Calculated properties

Formula & Space group & Case & Theory & Remark & Result \\
\hline
F on O's site in amorphous In-Ga oxide (In:Ga = 1:2) & - & at an O site originally bonded to Ga at 1.90 Å, Ga at 1.90 Å, Ga at 1.97 Å, In at 2.54 Å & r²SCAN & a learned potential made the glass; not checked against measurements; one site in one model; in a larger cell the conduction band may take its electrons; includes a lasting rearrangement of the glass & trap depth E$_c$ − E$_t$ (−/+) -1.10 eV \\
amorphous SiO$_2$ with 4.1×10¹⁴ OH/cm² & - & reaction O-[C5H13O2Si]* + HfCl4 → O-HfCl3* + [C5H13O2Si]Cl at a full inhibitor layer of trimethoxy(propyl)silane (bound by Si(nPr)(OMe)3 + H* → SiC5H13O2* + CH4O; 2.8 per nm²), less one molecule per cell,, cell footprint 1.45 nm², gas pressure set to 10 Pa & transition-state theory on rev-vdW-DF2//r²SCAN+rVV10 & not checked against measurements; an unconfirmed saddle; one patch of a glass that a learned potential made; the slab has a lower form; with estimated vibrations & log10 of the forward rate constant from the adsorbed state (s⁻¹) at 250 °C -7.4 \\
amorphous oxide with a metal composition of In:Ga:Zn = 3:1:2 & - & O atom (bonded to 2 In and 1 Ga; 1.82 Å from the defect) at interstitial H (charge -1; as a hydroxyl; nearest metals In at 2.4 Å, In at 2.5 Å, Ga at 2.6 Å, Zn at 2.7 Å and Zn at 2.8 Å) & r²SCAN & not checked against measurements; a learned potential made the glass; metals trap two of the electrons, and in HSE06 such forms are almost never as stable as charge +1; without the cell's charged background, about 0.2 eV higher per unit of positive charge; with the core hole its sign may differ & initial-state O 1s core-level shift (CLS) from the mean O binding energy in the defect-free film 0.09 eV; initial-state O 1s core-level binding energy shift relative to the same atom in the defect-free structure -0.35 eV \\
gas-phase reaction Si(OMe)3(OSiH3) → Si(OMe)2(OSiH3) + OMe & - & - & CCSD(T)//PBE0-D3(BJ) & not checked against measurements & BDE at 298 K 525.7 kJ/mol \\
reaction Al(Me-amd)(CH3)* → Al(CH3)* + Me-amd* on Al-terminated θ-CuAl2(001) & - & Me-amd: N,N'-dimethylacetamidinate & harmonic transition-state theory on r²SCAN+rVV10//rev-vdW-DF2 & the same calculation in rev-vdW-DF2 missed its lab check on barriers & log₁₀ of the forward rate constant k$_f$ (s⁻¹) at 200 °C 7.8; log₁₀ of the forward rate constant k$_f$ (s⁻¹) at 300 °C 8.9; log₁₀ of the forward rate constant k$_f$ (s⁻¹) at 400 °C 9.7; common logarithm of the rate constant of the back reaction in s⁻¹ per site, at 300 °C and unit coverages 8.8 \\
gas-phase dissociative ionization e⁻ + BF3(NHMe2) → BF2(NHMe2)⁺ + F + 2 e⁻ & - & - & B2GP-PLYP-D3(BJ)//ωB97X-D3(BJ) & not checked against measurements & thermochemical threshold E$_{th}$(0 K) 12.22 eV \\
thermal atomic layer deposition of IrSi from sequential IrH(PF$_3$)$_4$ and Si$_2$H$_6$ pulses on the silicon-terminated IrSi(011) surface (lattice parameters b < a < c) & - & doses: 10 Pa for 2 s then 100 Pa for 10 s, with 5 s purges & a mean-field microkinetic model on r²SCAN+rVV10//rev-vdW-DF2 (worse than guessing on published processes) & this model missed its lab check; growth from the precursor alone may be false; saturation is unsure, as dense layers rebuild the surface; no growth of IrSi, with solid SiP favoured; that may be false, as this functional puts deposition too far uphill & net Ir growth per cycle at 300 °C 0.00 atoms/nm²; net Si growth per cycle at 300 °C 0.00 atoms/nm² \\
BH$_2$I on the (321) surface of molybdenum & - & - & RPBE//rev-vdW-DF2 & the same calculation in rev-vdW-DF2 missed its lab check & adsorption energy E$_{ads}$ (negative = bound) -2.36 eV; E$_{form}$ (ref. BH$_3$(g), HI(g), H$_2$(g)) -3.02 eV \\
cubic tantalum nitride & Fm$\bar{3}$m & randomly distributed C_N substitutional defects, c = 5.8/100 per lattice site, or 12% relative to N sites only & GGA-PBEsol & the perfect host distorts too; part may come from the host's own distortion & atomic RMSD from ideal lattice sites 0.14 Å; largest principal strain against the perfect crystal at equal volume (in any cell, uncertain by up to 2 points) 2.2 % \\
the reaction CoO(Cp)* → CoO* + (Cp)* on Co(0001) & - & - & r²SCAN+rVV10//rev-vdW-DF2 & this method puts whole depositions too far uphill & ΔE$_{rxn}$ (species adsorbed separately) 0.18 eV \\
aqueous cleavage of the Si-Sb bond of SiH2(OH)-SbH2 (a cluster model of antimony-doped silicon) by HF2⁻ & - & with 3 extra explicit water molecules and 1 M etchant, via an associative route & DLPNO-CCSD(T)/CBS//B3LYP-D4 plus ωB97M-V/SMD solvation & this method missed its lab check; the vibrations don't confirm a saddle & first transition-state free energy referenced to the reactants at infinite separation (silicon–fluorine bond formation, 25 °C) 54.8 kJ/mol \\
gas-phase reaction Cu(nacnac)(NH3) → Cu(nacnac) + NH3 & - & nacnac: N,N'-dimethyl-2,4-pentanediiminato & a collision-limit estimate on r²SCAN-D4//PBE0-D3(BJ) & not checked against measurements & upper-bound log10 k(p→∞) at 200 °C, with k in s⁻¹ 8.0; upper-bound log10 k(p→∞) at 300 °C, with k in s⁻¹ 9.5; upper-bound log10 k(p→∞) at 400 °C, with k in s⁻¹ 10.5 \\
F-covered amorphous HfO$_2$ (6.7 F atoms/nm²) & - & reaction Hf* + 4 F* + CO(g) → Hf vacancy + HfF4(CO)(g) at a top Hf atom (originally bonded to 5 F and 1 O), simulation cell with a 1.19 nm² cross-section parallel to the surface & ωB97M-V//r²SCAN+rVV10 & not checked against measurements; one patch of a glass that a learned potential made; the surface is metastable, as it has a lower form & overall reaction energy per removed atom 4.17 eV \\
scission of CH$_2$N* into CH$_2$* and N* on the (100) face of the δ phase of Ni$_2$Si terminated by Ni (axes b < a < c) & - & - & r²SCAN+rVV10//rev-vdW-DF2 & not checked against measurements & ΔE$_{rxn}$ (species adsorbed separately) 0.38 eV \\
methyl-terminated OSG (SiCOH) with Me/Si ≈ 0.33 (Si$_{30}$C$_{10}$O$_{55}$H$_{30}$ cell) & - & one CO molecule, at the critical doorway of a single cell, a ring made of 12 Si and 12 O, centred 1.68 Å from the nearest atom in the unperturbed glass structure, closest approach (O–H) of 2.33 Å & r²SCAN+rVV10 & the glass is a bond-switching model & hop length d over the migration barrier 5.2 Å; max. net displacement of a matrix atom in the diffusion jump 1.0 Å; energy barrier for that single jump from its higher-energy side at coarser settings 0.29 eV; diffusion barrier of that individual hop from its more stable site, with coarser settings 0.38 eV \\
*CH$_3$CHCHC → *CH$_2$CHCHC + *H on CoSi$_2$(111) (Si-terminated) & - & - & optB88-vdW//rev-vdW-DF2 & the same calculation in rev-vdW-DF2 missed its lab check & energy barrier for the surface reaction from the adsorbed initial state 1.24 eV \\
borosilicate glass with four B to 15 Si (modelled as Si30B8O72) & - & reaction B-O + NH3 → B-NH2 + H-O of one molecule with one B-O bond, at one 1.37 Å bond picked for a low product, with the attacked B bonded to 3 O, and the leaving O to 2 B at an angle of 130° to the bond & r²SCAN+rVV10 & barely checked against measurements; the glass is a bond-switching model; probably about 0.2 eV too low, to judge by coupled cluster on molecules & E$_{TS}$ (vs. free gas + empty glass) 0.36 eV; E$_a$ (from the molecule's lowest state next to the bond) 1.39 eV \\
fluorine-on-oxygen substitutional defect in InGaZnO$_4$ (amorphous) & - & charge +1, as a fluoride ion, with F bonded to Zn at 2.03 Å, Zn at 2.11 Å, In at 2.16 Å & r²SCAN & a learned potential made the glass & highest defect-mode frequency in the harmonic, fixed-host approximation 366 cm-1; Bader charge on that F atom -0.79 e \\
bare Ru(0001) surface & - & H2O adsorbed on a full inhibitor layer of bis(dimethylamino)dimethylsilane (bound by SiMe2(NMe2)2 → SiC6H17N2* + ½ H2; 1.9 per nm²), cell footprint 1.57 nm² & transition-state theory on r²SCAN+rVV10 & this method missed its lab check on layers' densities and losses; the reference surface relaxed to a lower form & Arrhenius parameter E$_a$ of molecular desorption at 250 °C 0.37 eV; log10 of the desorption prefactor of the molecularly adsorbed species in s⁻¹ at 250 °C 14.9; log10 of the first-order rate constant for molecular desorption in s⁻¹ at 150 °C 10.5; log10 of the first-order rate constant for molecular desorption in s⁻¹ at 250 °C 11.4; log10 of the first-order rate constant for molecular desorption in s⁻¹ at 350 °C 11.9; log10 of the first-order rate constant for molecular desorption in s⁻¹ at 450 °C 12.3 \\
In$_2$O$_3$ in non-crystalline form & - & reaction In-O + HF → In-F + H-O of one molecule with one In-O bond, for a single typical 2.3 Å bond, target In 7-fold coordinated by O, leaving O 4-fold by In at 99°, 107° and 121° to the bond & r²SCAN on r²SCAN+rVV10 geometries & the same calculation in r2SCAN+rVV10 missed its lab check on reaction energies; a learned potential made the glass; other bonds change too; the search is unsure in glasses with a metal; the molecule falls apart with no barrier & energy of the product minus that of the free molecule plus the empty glass -0.11 eV \\
tetragonal strontium titanate & I4/mcm & Ti vacancy, charge -1, spin 1/2, about C1 symmetry, nucleus: O with 2 Ti at 1.86 to 2.06 Å and 3 Sr at 2.70 to 2.84 Å, 2.9 Å from the atom with the most spin & r²SCAN on HSE06 geometries & this charge is never the stable one; the state is in doubt; some of the distortion may be the host's own & e²qQ/h for ¹⁷O 1.06 MHz; net spin within the atom's Voronoi cell 0.023 electrons \\
gaseous TaF3(NCO) & - & name: trifluoro(isocyanato)tantalum & ωB97M-V//ωB97X-D3(BJ) & not checked against measurements & adiabatic ionisation energy 7.19 eV \\
diamond(111), with one H on each top C atom & - & - & HSE06//r²SCAN+rVV10 & a thin slab's edges, which may be those of its other face & valence band maximum relative to vacuum -4.24 eV \\
free pair of neutral oxygen and tungsten atoms & - & lowest state found, E(AB) − E(A) − E(B) & scalar-relativistic PBE0 & not checked against measurements; lacks spin-orbit coupling, which matters here & pair potential V(r) at r = 0.8 Å 144.8 eV; pair potential V(r) at r = 0.9 Å 80.63 eV; pair potential V(r) at r = 1 Å 44.12 eV; pair potential V(r) at r = 1.1 Å 22.12 eV; pair potential V(r) at r = 1.2 Å 8.867 eV; pair potential V(r) at r = 1.3 Å 0.975 eV \\
gas-phase dissociative electron attachment e⁻ + SnHMe → SnH⁻ + CH3 & - & - & CCSD(T)//ωB97X-D3(BJ) & not checked against measurements & thermochemical threshold E$_{th}$(0 K) 1.13 eV \\
fluorine substituting for oxygen in amorphous indium gallium oxide with In:Ga = 1:5 & - & O site originally coordinated by two Ga (1.83, 1.85 Å) and one In (2.13 Å), Fermi level at the CBM, referenced to ½F$_2$ and ½O$_2$ & r²SCAN & a learned potential made the glass; not checked against measurements; one site in one model & formation energy of the defect in the +1 charge state 0.04 eV \\
a-Al$_2$O$_3$ with OH coverage of 7.2 nm⁻² & - & C atom (bonded to 2 H, C and S) of intact adsorbed EtSH, adsorbate coverage of 0.90 per nm² & r²SCAN on r²SCAN+rVV10 geometries & one small patch, and a learned potential made the glass; the surface is metastable, as it has a lower form & Bader atomic charge q(C) in the electronic ground state -0.02 e; net Bader charge of the core-ionized carbon atom, core-hole charge included -1.07 e; increase in the adsorbate's Bader electron population with the core hole (an overestimate of the charge transfer) 0.11 \\
gaseous Ir(acac) & - & name: (acetylacetonato)iridium & PBE0-D3(BJ)//ωB97X-D3(BJ) & not checked against measurements & vertical IE 6.80 eV; adiabatic ionisation energy 6.78 eV; E(neutral) − E(anion) with both at the neutral equilibrium geometry 0.37 eV \\
amorphous oxide with a metal composition of In:Ga:Zn = 4:2:3 & - & Ga atom (bonded to 4 O; 3.98 Å from the defect) at interstitial H (charge +1; as a hydroxyl; nearest metals Zn at 2.5 Å, Zn at 2.5 Å, In at 2.5 Å, Ga at 2.8 Å and Ga at 2.8 Å) & LAK on r²SCAN geometries & such values missed their lab check; a learned potential made the glass & quadrupole interaction constant C_Q of the ⁷¹Ga nucleus 16.3 MHz \\
the gas-phase dissociative electron attachment e⁻ + CoCp(CNMe) → Co(CNMe) + Cp⁻ & - & CNMe: methyl isocyanide & B2GP-PLYP-D3(BJ)//ωB97X-D3(BJ) & not checked against measurements & thermochemical threshold E$_{th}$(0 K) 2.24 eV \\
bare W(110) surface & - & reaction Mo(MeCp)(CO)2(NO) → Mo(MeCp)(CO)(NO)* + CO* (Mo(MeCp)(CO)2(NO) = dicarbonyl(methylcyclopentadienyl)(nitrosyl)molybdenum), cell footprint 1.13 nm² & optB88-vdW//r²SCAN+rVV10 & r2SCAN+rVV10 missed its lab check on barriers; the adsorbed molecule has a nearly broken bond & ΔE‡ (from the adsorbed state) 0.43 eV \\
wurtzite AlN with 33.3% Y on the cation sublattice & - & (0001) film, +2% biaxial strain, one Al$_{32}$Y$_{16}$N$_{48}$ SQS, single-domain & GGA-PBEsol & not checked against measurements & piezoelectric coefficient e$_{33}$ 2.57 C/m2; piezoelectric coefficient e$_{31}$ -0.71 C/m2; piezoelectric coefficient e$_{15}$ -0.27 C/m2; e$_{31}$,eff of a substrate-clamped thin film -2.24 C/m2 \\